{"compound": "CoGeN2", "space_group": "P63/mmc", "method": "MACE-MPA-0 (machine-learned potential)", "remark": "doubtful: it relaxed to a cell whose proportions differ from the given one's by over 8%", "elastic modulus C44 [GPa]": 63.34, "VRH Poisson's ratio": 0.313, "isotropic aggregate VP [km/s]": 4.680, "aggregate shear-wave velocity VS [km/s]": 2.442, "θD^el [K]": 377.1}
{"compound": "Ba2MoCuN", "space_group": "P4/mmm", "method": "DFT-HSE06", "total magnetic moment per atom [μB/atom]": 0.41}
{"compound": "CsAgF2", "space_group": "R-3m", "system": "keeping the RbAgF2 lattice", "method": "DFT-HSE06", "calculated energy band gap [eV]": 4.44}
{"compound": "MnAu5", "space_group": "P-62m", "system": "at 6 GPa", "method": "DFT-HSE06", "DOS within ~0.2 eV of EF [states/eV per atom]": 0.262, "DOS spin polarization near EF [%]": -14.40, "maximum local spin moment [μ_B]": 4.566}
{"compound": "β-WB", "space_group": "Cmcm", "system": "+2.4% uniaxial strain along [010]", "method": "DFT-r2SCAN", "lowest optical phonon frequency at Γ (imaginary shown as negative) [cm^-1]": 144.5}
{"compound": "AgPS", "space_group": "Pnma", "method": "SCAN+rVV10", "remark": "doubtful: it includes the strain energy of another functional's geometry", "formation enthalpy [eV/atom]": -0.18}
{"compound": "BaSrCu2P2", "space_group": "P-3m1", "method": "DFT-PBEsol", "average volume per atom [A^3/atom]": 21.2}
{"compound": "LuCuSn", "space_group": "P63/mmc", "method": "HSE12s+SOC", "average volume per atom [A^3/atom]": 21.1}